Within DFT-r2SCAN, a Zn atom (with a share of the trapped electrons; neighbours O at 1.91, 1.96 and 2.37 Å; nearest metal Zn at 2.43 Å; 1.7 Å from the defect) at an O vacancy (charge 0; the missing O was bonded to 4 Zn; nearest metals Zn at 1.6 Å, Zn at 1.7 Å, Zn at 1.8 Å, Zn at 2.5 Å and In at 3.0 Å) in amorphous In-Zn oxide (In:Zn = 1:5) (remark: not checked against measurements; a learned potential made the glass; it may ionize in a larger cell; with the core hole its sign may differ) is found to have a Zn 1s binding energy shift without final-state effects, relative to the Zn average in the defect-free film of 0.90 eV and an initial-state Zn 1s core-level shift (CLS) from the same atom's binding energy in the pristine structure of 0.86 eV.

Within DFT-r2SCAN, a Zn atom (bonded to 5 O; to 4 O without the defect; 3.73 Å from the defect) at interstitial H (charge -1; as a hydroxyl; nearest metals Zn at 2.4 Å, Zn at 2.4 Å, Zn at 2.4 Å, Zn at 2.4 Å and In at 2.5 Å) in amorphous In-Zn mixed oxide with a molar In-to-Zn ratio of 1:2 (remark: not checked against measurements; a learned potential made the glass; it may ionize in a larger cell; metals trap two of the electrons, and in HSE06 such forms are almost never as stable as charge +1; without the cell's charged background, about 0.2 eV higher per unit of positive charge; with the core hole its sign may differ) is found to have a Zn 1s binding energy shift without final-state effects, relative to the Zn average in the defect-free film of -0.04 eV and an initial-state Zn 1s core-level shift (CLS) from the same atom's binding energy in the pristine structure of -0.24 eV.

Within DFT-r2SCAN, a Zn atom (bonded to 4 O; 3.27 Å from the defect) at interstitial H (charge -1; as a hydroxyl; nearest metals In at 2.7 Å, Zn at 2.7 Å, Ga at 2.8 Å, Zn at 2.8 Å and Zn at 3.3 Å) in non-crystalline In–Ga–Zn oxide with [In]:[Ga]:[Zn] = 5:1:6 (remark: not checked against measurements; a learned potential made the glass; it may ionize in a larger cell; metals trap two of the electrons, and in HSE06 such forms are almost never as stable as charge +1; without the cell's charged background, about 0.2 eV higher per unit of positive charge; with the core hole its sign may differ) is found to have a Zn 1s binding energy shift without final-state effects, relative to the Zn average in the defect-free film of 0.03 eV and an initial-state Zn 1s core-level shift (CLS) from the same atom's binding energy in the pristine structure of 0.09 eV.

Within DFT-r2SCAN, a Zn atom (bonded to 4 O; 3.48 Å from the defect) at an O vacancy (charge +2; the missing O was bonded to 1 In and 3 Zn; nearest metals Zn at 2.1 Å, Zn at 2.1 Å, In at 2.5 Å, Zn at 2.8 Å and In at 3.3 Å) in amorphous In-Zn mixed oxide with a molar In-to-Zn ratio of 1:3 (remark: not checked against measurements; a learned potential made the glass; without the cell's charged background, about 0.2 eV higher per unit of positive charge; with the core hole its sign may differ) is found to have a Zn 1s binding energy shift without final-state effects, relative to the Zn average in the defect-free film of 0.54 eV and an initial-state Zn 1s core-level shift (CLS) from the same atom's binding energy in the pristine structure of 0.47 eV.

A Zn atom (bonded to 5 O; 2.86 Å from the defect) at an O vacancy with one H 2.7 Å away (charge -1; as H on metal; the missing O was bonded to 1 In and 2 Zn; the metals nearest to the vacant site are Zn at 1.2 Å, Zn at 1.8 Å, In at 2.3 Å, Ga at 2.9 Å and Ga at 2.9 Å) in InGaZnO<sub>4</sub> in the amorphous state was studied in DFT-r2SCAN (remark: not checked against measurements; a learned potential made the glass; metals trap two of the electrons, and in HSE06 such forms are almost never as stable as charge +1; without the cell's charged background, about 0.2 eV higher per unit of positive charge; with the core hole its sign may differ), where its Zn 1s binding energy shift without final-state effects, relative to the Zn average in the defect-free film equals -0.15 eV and its initial-state Zn 1s core-level shift (CLS) from the same atom's binding energy in the pristine structure equals -0.02 eV.

Within DFT-r2SCAN, a Zn atom (bonded to 4 O; 3.48 Å from the defect) at interstitial H (charge +1; as a hydroxyl; nearest metals Zn at 2.3 Å, Ga at 2.3 Å, Zn at 2.8 Å, Ga at 2.9 Å and Ga at 3.0 Å) in non-crystalline In–Ga–Zn oxide with [In]:[Ga]:[Zn] = 1:3:2 (remark: not checked against measurements; a learned potential made the glass; includes a lasting rearrangement of the glass; without the cell's charged background, about 0.2 eV higher per unit of positive charge; with the core hole its sign may differ) is found to have a Zn 1s binding energy shift without final-state effects, relative to the Zn average in the defect-free film of 0.20 eV and an initial-state Zn 1s core-level shift (CLS) from the same atom's binding energy in the pristine structure of 0.11 eV.

Within DFT-r2SCAN, a Zn atom (bonded to 4 O; 3.86 Å from the defect) at an O vacancy holding one H (charge -1; as H on metal; the missing O was bonded to 2 Ga and 1 Zn; nearest metals Zn at 1.8 Å, Ga at 1.9 Å, Ga at 2.1 Å, Zn at 2.7 Å and Ga at 3.4 Å) in amorphous Ga-Zn mixed oxide with a molar Ga-to-Zn ratio of 1:2 (remark: not checked against measurements; a learned potential made the glass; metals trap two of the electrons, and in HSE06 such forms are almost never as stable as charge +1; without the cell's charged background, about 0.2 eV higher per unit of positive charge; with the core hole its sign may differ) is found to have a Zn 1s binding energy shift without final-state effects, relative to the Zn average in the defect-free film of 0.04 eV and an initial-state Zn 1s core-level shift (CLS) from the same atom's binding energy in the pristine structure of 0.01 eV.

A Zn atom (bonded to 4 O; 2.84 Å from the defect) at interstitial H (charge -1; as H on metal; nearest metals Zn at 1.6 Å, In at 2.0 Å, In at 2.7 Å, Zn at 2.7 Å and Zn at 2.8 Å) in amorphous In-Zn mixed oxide with a molar In-to-Zn ratio of 1:1 was studied in DFT-r2SCAN (remark: not checked against measurements; a learned potential made the glass; usually not the lowest form at this charge; includes a lasting rearrangement of the glass; without the cell's charged background, about 0.2 eV higher per unit of positive charge; with the core hole its sign may differ), where its Zn 1s binding energy shift without final-state effects, relative to the Zn average in the defect-free film equals 0.06 eV and its initial-state Zn 1s core-level shift (CLS) from the same atom's binding energy in the pristine structure equals -0.04 eV.